| Crystal | Symmetry | Case | Method | Remark | Result |
|---|---|---|---|---|---|
| HNMe2 adsorbed on bare amorphous Al2O3 | - | non-dissociative adsorption, θ = 0.90 nm⁻² | RPBE-D3//r2SCAN+rVV10 | not checked against measurements; one small patch, and a learned potential made the glass | Ead (negative values indicate attraction to the surface) -1.70 eV |
| otherwise clean InN(10-10) | - | reaction NH3(g) + CH3* → NH2* + CH4(g) (exchange with a surface group; the molecule's H atom bonds to the surface group's C atom, and the rest of the molecule stays on the surface) at a surface In atom, a neighbouring N bears H, 1.61 nm² cell | transition-state theory on RPBE//r2SCAN+rVV10 | not checked against measurements; the barrier may be largely the molecule's release from another site | log10 of the number of barrier crossings per second per free site from the gas at 1 Torr, 400 °C -2.5; log10 of the number of barrier crossings per second per free site from the gas at 1 Torr, 550 °C -1.7; log10 of the number of barrier crossings per second per free site from the gas at 1 Torr, 700 °C -1.1; log10 of the rate constant in s⁻¹ from the adsorbed state at 400 °C 2.5; log10 of the rate constant in s⁻¹ from the adsorbed state at 550 °C 4.4; log10 of the rate constant in s⁻¹ from the adsorbed state at 700 °C 5.7 |
| HNMe2 adsorbed on bare rutile GeO2(110) | - | coverage 0.93 per nm², intact | r2SCAN+rVV10 | - | energy cost of deforming the surface to its adsorbed geometry 0.67 eV; adsorbate distortion energy 0.09 eV; E_int between the deformed adsorbate and surface -3.14 eV; Ec^nl contribution to E_ads -0.39 eV |
| HfN | Fm-3m | Cr migration by the vacancy mechanism, on Hf's site, paired with a vacancy of Hf | RPBE on r2SCAN geometries | the same calculation in r2SCAN missed its lab check | activation energy of diffusion at a fixed vacancy concentration 2.94 eV |
| EtNH2 adsorbed on Si(111), with one H on each top Si atom | - | non-dissociative adsorption, θ = 0.87 nm⁻² | RPBE-D3//r2SCAN+rVV10 | not checked against measurements | Ead (negative values indicate attraction to the surface) -0.23 eV |
| a-In-Zn-O (cation ratio In:Zn = 5:1) | - | O atom (neighbours In at 2.05 Å (which has 5 O), In at 2.11 Å (6 O), In at 2.12 Å (6 O)), quenched, defect-free, sample ID 1, 1 eV broadening applied, energy calibrant: measured ZnO peak | LAK with a full core hole on r2SCAN geometries | not checked against measurements; a learned potential made the glass | O K-edge XAS peak cross-section (1st of 2 peaks) 0.81 Mb; oxygen K-edge photoabsorption cross section at peak 2 of 2 0.77 Mb |
| amorphous mixed oxide of indium, gallium and zinc in the atomic proportions 2:3:1 | - | Zn atom (bonded to 4 O; 3.90 Å from the defect) at interstitial H (charge -1; as a hydroxyl; nearest metals Ga at 2.4 Å, Ga at 2.5 Å, In at 2.6 Å, Ga at 2.8 Å and In at 3.2 Å) | DFT-r2SCAN | not checked against measurements; a learned potential made the glass; the structure isn't a minimum in HSE06; metals trap two of the electrons, and in HSE06 such forms are almost never as stable as charge +1; without the cell's charged background, about 0.2 eV higher per unit of positive charge; with the core hole its sign may differ | Zn 1s binding energy shift in the initial-state approximation, relative to the Zn mean in the pristine film -0.18 eV; initial-state chemical shift of the Zn 1s XPS binding energy from the same atom's defect-free value -0.02 eV |
| Ru-substituted 2H-WS2 (P63/mmc, 4.17% of W replaced, N_Ru = 7.7×10²⁰ cm⁻³) | - | bulk layered material, dopants in the neutral charge state, periodically repeated, pristine-host r2SCAN+rVV10 cell, C2v (mm2) point symmetry at the dopant site, without SOC | TASK on r2SCAN+rVV10 geometries | not checked against measurements; another form is close in energy, and other methods may prefer it; the valence band edge is ill-defined | calculated mean energy of the second-lowest impurity band in the gap relative to the VBM 1.20 eV; calculated E − EV at the bottom of the second-lowest in-gap impurity band 0.90 eV; calculated E_top of the second-lowest in-gap impurity band − E_VBM 1.34 eV; electron occupancy of the next-to-lowest impurity band in the gap 0.0 %; localisation on Ru of the next-to-lowest impurity band in the gap 32 %; projection onto Ru's neighbours of the second-lowest in-gap impurity band 24 % |
| alpha-quartz silicon(IV) oxide | - | pair made of the K interstitial and a B substitutional on Si (K_i–B_Si), charge +1, spin 1/2, about C1 symmetry, nucleus: Si with 4 O at 1.60 to 1.62 Å, 3.78 Å from the atom with the most spin | DFT-HSE06 | - | ∫(ρ↑ − ρ↓) dV over the atom's Voronoi cell 0.000 electrons; Nd↑ − Nd↓ in the atom's PAW sphere 0.001 electrons |
| H2(ads) on (Al,Rh)-terminated RhAl(110) with N(CH3)2(ads) already present at 3.0 nm⁻² | - | 1.01 nm² of surface per periodic cell | rev-vdW-DF2 | this method missed its lab check on clean surfaces; it may split as it lands | adsorption energy, with more negative values meaning stronger binding -0.30 eV; change in adsorbate binding energy from the clean surface (positive = weakened, negative = strengthened) 0.22 eV |
| vacuum-separated ZrO2 (111) slab containing 6 cation layers and constructed from the monoclinic structure (space group P21/c) | - | bare, 1 Ge_Zr per 49 Å² cell, dopants in the second cation layer | one-shot HSE06 on r2SCAN+rVV10 orbitals and geometries | not checked against measurements | E_sol (from rutile GeO2, releasing m-ZrO2) 0.725 eV per Ge |
| adsorbate-free Cu (111) facet | - | C atom (bonded to 3 H and N; one of 6 alike) of intact adsorbed P(NMe2)3, adsorbate coverage of 1.14 per nm² | PBEsol ΔSCF on r2SCAN+rVV10 geometries | its lab check passed, but had no case like this; the hole is probably overscreened in this small cell | C 1s BE (vs. EF, one-point calibration to experiment) 285.55 eV |
| Ir | Fm-3m | randomly placed Re atoms on Ir sites, 2.9 per 100 lattice sites | r2SCAN on PBEsol geometries | - | approximate relative contribution of iridium to the PDOS at EF 98 %; approximate relative contribution of rhenium to the PDOS at EF 2 % |
| amorphous In-Ga oxide (In:Ga = 1:5) | - | O atom (bonded to 1 In and 2 Ga; to 3 Ga without the defect; 2.91 Å from the defect) at an O vacancy holding one H (charge -1; as H on metal; the missing O was bonded to 1 In and 2 Ga; nearest metals In at 1.9 Å, Ga at 2.0 Å, Ga at 2.8 Å, Ga at 3.5 Å and Ga at 3.6 Å) | LAK on r2SCAN geometries | such values missed their lab check; a learned potential made the glass; it may ionize in a larger cell; metals trap two of the electrons, and in HSE06 such forms are almost never as stable as charge +1 | ¹⁷O quadrupole coupling C_Q (eQV_zz/h) 4.77 MHz |
| Si0.5Ge0.5(100)-(2×1), with one F on each dimer atom | - | etch step H(g) → H (on its neighbour Si), with the surface's Ge-Si parted (the first reaction of H• near the Ge-Si back bond of (*Si)2GeF2; once the site has reacted with 1 F2), near the site: one Si atom starts bonded to Si at 2.35, Ge at 2.39, Ge at 2.39, Ge at 2.40 Å, 1.22 nm² cell | r2SCAN+rVV10 | one random arrangement of the alloy | Si-H distance of the newly formed bond in the product 1.52 angstrom |
| F_O defect in a-In-Ga-O (In/Ga = 1/2) | - | O site, first coordination shell in the undefected structure: 2 Ga (1.81, 1.86 Å) + 1 In (2.06 Å) | DD-PBE0 | a learned potential made the glass; not checked against measurements; one site in one model | Fermi level, counted upwards from the conduction band minimum, at which the ion takes two electrons and parts into a neutral O vacancy and a distant ion (charge +1) -0.09 eV |
| gas-phase dissociation Ti(OMe)4(AsH3) → Ti(OMe)3(AsH3) + OCH3 | - | - | PBE0-D3(BJ)//ωB97X-D3(BJ) | not checked against measurements | bond cleavage energy at 0 K 3.92 eV |
| gaseous ScEt2(OH) | - | name: diethyl(hydroxo)scandium | binary-encounter-Bethe (BEB) theory on G0W0 levels//ωB97X-D3(BJ) | not checked against measurements | Maxwell-averaged electron ionisation rate coefficient ⟨σv⟩ at Te = 2 eV 8.6e-16 m³/s; Maxwell-averaged electron ionisation rate coefficient ⟨σv⟩ at Te = 3 eV 5.5e-15 m³/s; Maxwell-averaged electron ionisation rate coefficient ⟨σv⟩ at Te = 5 eV 3.1e-14 m³/s; Maxwell-averaged electron ionisation rate coefficient ⟨σv⟩ at Te = 10 eV 1.4e-13 m³/s |
| monoclinic zirconium(IV) oxide | - | pair made of the H interstitial and a Ta substitutional on Zr (H_i–Ta_Zr), charge +1, spin 1/2, about C1 symmetry, nucleus: Zr with 7 O at 2.05 to 2.25 Å, 3.4 Å from the atom with the most spin | PBEsol on HSE06 geometries | hardly checked against measurements for such a metal; this charge is never the stable one; the isotropic part lacks core polarization | axial hyperfine parameter b of ⁹¹Zr (defined by A∥ = a + 2b) 0.17 MHz |
| bond cleavage in SiBr3N(CH3)2* to yield N(CH3)2* and SiBr3* on the Si-terminated HfSi(210) slab (bulk cell with b < c < a) | - | - | harmonic transition-state theory on optB88-vdW//rev-vdW-DF2 | the same calculation in rev-vdW-DF2 missed its lab check on barriers; the path may rise further; a lower path, on which other bonds change too, may exist; only an estimate, as no saddle converged | log10 of the forward rate constant in s⁻¹ at 200 °C 6.0; log10 of the forward rate constant in s⁻¹ at 300 °C 6.9; log10 of the forward rate constant in s⁻¹ at 400 °C 7.6; lg(k_rev/s⁻¹) at 300 °C, site-normalised, unit coverages -7.1; log10 of the reactive sticking coefficient at 300 °C -0.7 |
| zinc-blende gallium monoarsenide | - | pair made of the Ga vacancy and a Si substitutional on As (V_Ga–Si_As), net magnetization 0 μB (q = -2), 1 μB (q = -3) | DFT-HSE06 | the pair isn't bound at some charges | (−2/−3) thermodynamic transition level above the valence band edge 1.16 eV; (−2/−3) thermodynamic transition level below the conduction band edge 0.19 eV |
| polar orthorhombic (Pca21) HfO2 with Lu on 6.25% of the cation sites and compensating vacancies on 1.56% of the O sites | - | (001) film at -2% biaxial strain, one quasi-random Hf30Lu2O63 cell, uniform polarization reversal with oxygen crossing the cation planes, through Pbcm | DFT-PBEsol | the same calculation in r2SCAN+rVV10 missed its lab check; real films switch at far lower fields | forward intrinsic coercive field (maximum-slope estimate from the switching path) 20.9 MV/cm; theoretical intrinsic coercivity from the steepest slope of the polarization-reversal path, backward 21.1 MV/cm |
| vacuum-separated HfO2 (110) slab containing 8 cation planes and constructed from the non-centrosymmetric orthorhombic structure (space group Pca2_1) | - | polar axis ∥ c, 1 O_ads (peroxide)/36 Å² on each face | HSE06 on r2SCAN+rVV10 geometries | this method missed its lab check; the k-mesh can miss a band edge | ionisation energy I from bulk Ev (mean of top and bottom faces) 8.18 eV |
| interfacial Si dangling bond with two Si and one Ge neighbours at HfO2/SiO2 on Si0.75Ge0.25(001) coherently strained to Si | - | 0.4 Å into the Si0.75Ge0.25 from interface 1, the upper (001) face of Si0.75Ge0.25 against SiO2, total charge 0, reaction: Si• + H2 → Si-H + H | DFT-HSE06 | one path at one site in one model; this method missed its lab check | reaction energy from isolated reactants to isolated products 1.07 eV |